First-principles data

pseudobrookite magnesium dititanate, Ta at the Mg position, 1 in 6 / MS-B86bl / largest spin moment on one atom: 0.433 μB
Fe6 Ga2 N1 in P4/mmm, no. 123 / HSE06 / largest spin moment on one atom: 2.979 μB
K1 O8 S2 V1 in R-3, no. 148 / PBEsol / largest spin moment on one atom: 1.619 μB
Cr1 O6 Pd2 in C2/m, no. 12 / r2SCAN+rVV10 / largest spin moment on one atom: 1.946 μB
Ni3 O6 Pt1 in R3, no. 146 / BLYP+U / largest spin moment on one atom: 1.730 μB
beta1-potassium hexafluorouranate(IV), (10-10)-oriented surface, 22.7 Å film / PBEsol / largest spin moment on one atom: 1.671 μB
(110) Al2 Mn1 V1 surface in F-43m, no. 216, 12.4 Å film / r²SCAN (remark: doubtful) / largest spin moment on one atom: 3.380 μB
Ba2 In1 O6 Ru1 in Fm-3m, no. 225 / r2SCAN+rVV10 (remark: not the ground state) / largest spin moment on one atom: 1.751 μB